* In2CS (R3m, #160): PET-OMAD-S (machine-learned potential) (remark: without LO-TO splitting) highest-frequency Γ mode without LO–TO splitting 524 cm-1
* ordered Ta0.5Nb0.5N (Pmm2, #25), point defect C_N (next to 4 Nb and 2 Ta), 25% C doping: GGA-PBEsol lattice parameter along the a axis 2.855 Å, b-axis lattice constant 2.952 Å, c-axis lattice parameter 5.120 Å, average distance from the dopant site to its 6 nearest neighbors 2.220 Å, relative change in mean atomic volume 1.253 %